Calculated properties

[PBEsol] Al2IrSc, thin film exposing the (001) face, film thickness ~14 Å, plane indexed on the ordered lattice, Ga replacing the outermost Al atoms: work function = 4.29 eV
[MACE-MPA-0 (machine-learned potential)] cubic ZrHf3O (Pm-3m, cubic): bulk modulus = 124 GPa
[r2SCAN] monoclinic ordered Cd0.125Zn0.875S (Pm, monoclinic), Se_{S} center (site 6 of 8), 1 out of 16: lattice constant a = 6.690 Å, lattice constant b = 3.855 Å, lattice constant c = 12.69 Å, mean distance from the doped site to its 4 nearest neighbours = 2.459 Å, change in volume per atom = 0.950 %
[MACE-MPA-0 (machine-learned potential)] (001)-oriented tetragonal Pt8Ge surface (I4/mmm, tetragonal), thickness t = 7.9 Å: surface energy = 1.81 J/m²
[HSEsol] Al4Cr, thin film exposing the (101) face, film thickness ca. 12 Å, Miller indices {215} in the underlying tetragonal lattice, In substitution at the outermost Al positions (remark: doubtful): work function = 4.27 eV
[r2SCAN] (010)-oriented monoclinic In2Mg surface (Cm, monoclinic), thickness t = 8.4 Å: calculated band gap = 0.00 eV
[r2SCAN] (100)-oriented tetragonal VK3O4 surface (I-42m, tetragonal), thickness t = 13.9 Å: electron affinity = 1.50 eV
[PBEsol] VPd (Pnma), (110) surface, 3.9 Å film: density of states within about 0.2 eV of the Fermi level = 1.247 states/eV per atom
[HSE06] stannite Cu2ZnGeSe4 (I-42m), Ga substituting for Ge, 1 in 4: calculated widest gap near the Fermi level = 0.832 eV, calculated gap between filled and empty levels = 0.000 eV [experiment: undoped Cu2ZnGeSe4 (phase not stated): band gap = 1.6 eV (direct)]
[r2SCAN+D3(BJ)-ATM] Ru2RhAl3 (P-3m1), neutral Rh vacancy, 36-atom cell, from the pure elements: defect formation energy = 2.95 eV
[HSE06] hexagonal Ni3PdCaB (P6/mmm, hexagonal), Ga_{B} center, 1 out of 6: substitution energy = 1.46 eV
[WC] tetragonal Zn4AuPt3 (P4/mmm, tetragonal) (remark: doubtful: it includes the strain energy of another functional's geometry): energy of formation = -0.51 eV per atom
[PBEsol] (001)-oriented orthorhombic La5Mg6Sr surface (Immm, orthorhombic), thickness t = 8.4 Å: work function = 3.37 eV
[MACE-MPA-0 (machine-learned potential)] (001)-oriented tetragonal ordered Sr0.8Ca0.2O surface (I4/m, tetragonal), thickness t = 5.1 Å: surface energy = 0.50 J/m²
[HSE12s] hexagonal PdPt4La (P-6m2, hexagonal), In_{Pd} center, 1 out of 6: density of states within about 0.4 eV of the Fermi level = 0.518 states/eV per atom
[B3LYP] Cs4ZnAs2 (R-3m), neutral Zn vacancy, 28-atom cell (remark: doubtful): calculated widest gap near the Fermi level = 1.076 eV
[r2SCAN] trigonal InCuLu (P31m, trigonal), Ca_{Lu} center, 1 out of 9: density of states within about 0.4 eV of the Fermi level = 0.390 states/eV per atom
[PET-OMat-S (machine-learned potential)] tetragonal GaNaTe2 (I-42d, tetragonal), Ge_{Ga} center, 1 out of 8: substitution energy = 1.20 eV
[PBEsol+SOC] L12 TiCo3 (Pm-3m): density of states within about 0.4 eV of the Fermi level = 1.221 states/eV per atom, largest spin moment on one atom = 1.040 μB, largest orbital moment on one atom, in size = 0.057 μB
[r2SCAN] (100)-oriented tetragonal Ga3NP2 surface (I-4m2, tetragonal), thickness t = 3.6 Å: mean distance to the nearest neighbour = 2.082 Å, distance between the film's outermost nuclei = 3.612 Å, shortest distance between two atoms = 1.849 Å
[PBEsol] (100)-oriented tetragonal BiZrY surface (P4/nmm, tetragonal), thickness t = 8.6 Å: surface energy = 1.36 J/m²
[r2SCAN] orthorhombic Ti3C (Immm, orthorhombic): lattice constant a = 3.082 Å, lattice constant b = 4.172 Å, lattice constant c = 9.083 Å, density = 4.425 g/cm³, mean distance to the nearest neighbour = 2.093 Å, shortest distance between two atoms = 2.086 Å
[HSE06] trigonal Sn2Ta (P3112, trigonal), Bi_{Sn} center, 1 out of 18: density of states within about 0.4 eV of the Fermi level = 0.343 states/eV per atom
[rVV10] CuMnBr6 (C2/m), Fe substituting for Cu, 1 in 4: lattice constant a = 6.427 Å, lattice constant b = 10.94 Å, lattice constant c = 6.176 Å, mean distance from the doped site to its 4 nearest neighbours = 2.564 Å, change in volume per atom = 0.974 %
[PET-OMat-S (machine-learned potential)] NiAs-type CuSn, Si_{Sn} center, 1 out of 16: substitution energy = 0.53 eV
[r2SCAN] tetragonal Al5Mn2Sc (I4/mmm, tetragonal): density of states within about 0.4 eV of the Fermi level = 0.420 states/eV per atom, spin polarisation near the Fermi level = -21.93 %, largest spin moment on one atom = 3.163 μB
[HSE06] tetragonal ordered Hf0.5Ti0.5IrNi2Ge2 (I4mm, tetragonal): volume = 13.8 Å³ per atom
[HSE06] Hf2Ta3Nb2C7 (I4mm), B substituting for C (site 6 of 7), 7.14% B: density of states within about 0.4 eV of the Fermi level = 0.236 states/eV per atom
[MACE-MPA-0 (machine-learned potential)] In2GaAs3 (C2221): volume = 27.7 Å³ per atom
[r2SCAN] Sc6CN2, thin film exposing the (100) face, film thickness ~14 Å, plane indexed on the ordered lattice, Al replacing the outermost Sc atoms: work function = 4.09 eV
[LDA] orthorhombic Sc3Mg5 (Cmmm, orthorhombic), Lu_{Sc} center (14-fold site), 1 out of 12: density of states within about 0.4 eV of the Fermi level = 0.912 states/eV per atom
[mBEEF] IrTa, thin film exposing the (101) face, ~11 Å slab cut parallel to {210} of the cubic parent structure, with Pd occupying the outermost Ir sites: work function = 4.53 eV